{"formula": "fcc Cu Σ5(210)[001] symmetric tilt grain boundary with substitutional Cl", "case": "GB doped with 1 Cl per 0.14 nm², tension along z (GB normal) at 0 K, εxx = εyy = 0, 30-site bicrystal, min. width 3.6 Å, inter-GB distance 12 Å, εzz referred to the undoped bicrystal length, σzz > 0 for tension", "xc": "GGA-PBEsol", "normal stress (at 18% strain) [GPa]": 3.2, "normal stress (at 21% strain) [GPa]": 4.6, "normal stress (at 24% strain) [GPa]": 7.8, "normal stress (at 27% strain) [GPa]": 10.6, "normal stress (at 30% strain) [GPa]": 12.8, "normal stress (at 33% strain) [GPa]": 14.6}